Computed values

We ran DFT-PBE on a sheet of AlN (-0.8% biaxial strain in its plane) (remark: without LO-TO splitting) and found that its highest optical phonon frequency at Γ is 889 1/cm. We ran MACE-MPA-0+D3(BJ) (machine-learned potential) on SnSSe in P2/m, #10 (+3% uniaxial strain along [001], other dimensions held) (remark: without LO-TO splitting) and found that its highest optical phonon frequency at Γ is 284 1/cm. We ran SevenNet-0 (machine-learned potential) on La2GaAlO6 in C2/m, #12 (remark: without LO-TO splitting) and found that its highest optical phonon frequency at Γ is 693 1/cm. When NbN in Fm-3m (on the lattice of HfN) is calculated with MACE-MPA-0 (machine-learned potential) (remark: without LO-TO splitting), the highest optical phonon frequency at Γ is 280 1/cm. When Pt4B3 in C2/c, #15 is calculated with PET-OMat-S (machine-learned potential) (remark: without LO-TO splitting), the highest optical phonon frequency at Γ is 668 1/cm. We ran bond-order (force field) on Cd4Se3Te in P3m1, #156 (+1.5% uniaxial strain along [0001]) (remark: without LO-TO splitting) and found that its highest optical phonon frequency at Γ is 219 1/cm. When Cs2MoNaF6 in Fm-3m, #225 (-1.2% biaxial strain in the (111) plane) is calculated with DFT-PBE (remark: without LO-TO splitting), the highest optical phonon frequency at Γ is 486 1/cm. When GaAl2PAs2 in I-4m2, #119 (+2% biaxial strain in the (001) plane) is calculated with PBE+D3(BJ) (remark: without LO-TO splitting), the highest optical phonon frequency at Γ is 405 1/cm. When a 2D slab of FeSe (iron selenide) is calculated with PET-OMat-S (machine-learned potential) (remark: without LO-TO splitting), the highest optical phonon frequency at Γ is 314 1/cm. When LiInOTe in Pmm2, #25 (-2.25% biaxial strain in the (001) plane) is calculated with DFT-r2SCAN (remark: doubtful: it relaxed to a cell whose proportions differ from the given one's by over 8%; without LO-TO splitting), the highest optical phonon frequency at Γ is 441 1/cm. We ran PET-OMat-S (machine-learned potential) on Mg2Cd4S5Se in P3m1, #156 (remark: without LO-TO splitting) and found that its highest optical phonon frequency at Γ is 362 1/cm. When Ga4AlN5 in I-4m2, #119 is calculated with DFT-r2SCAN (remark: without LO-TO splitting), the highest optical phonon frequency at Γ is 783 1/cm.